Formula; Space group; System; Functional; Remark; Result
YCa4Se5; I4/m; substitutional chlorine on the selenium site (Cl(Se)) (next to 4 Ca and 2 Y), 1 in 15; HSE06; -; N(E) within ~0.4 eV of E_F 0.248 states/eV per atom
(110) Ag5Pt3 surface; P4/mmm; 4.0 Å film; PBEsol; -; specific surface energy 1.57 J/m^2
(010) HgAgRbSe2 surface; C2/m; 4.4 Å film; HSE06; -; computed E_g^dir 2.904 eV
InAu3Sn3; R-3; -; SevenNet-0 (machine-learned potential); without LO-TO splitting; ω_max(Γ) 130 cm⁻¹
Pt2HfScSr; -; (100) thin film, about 9 Å thick, with Ni for the outermost Pt; PBEsol; -; magnetization M 0.04 μ_B/atom
SnAg2CaGe; Cmcm; -; PET-OMat-S (machine-learned potential); -; formation enthalpy -0.29 eV/atom
β-FeB4O7; -; substitutional copper on the iron site (Cu(Fe)), 1 in 4; r2SCAN; -; substitution energy 0.77 eV
PbYbLi; P-6m2; -; HSE06; doubtful: it includes the strain energy of another functional's geometry; formation enthalpy -0.51 eV/atom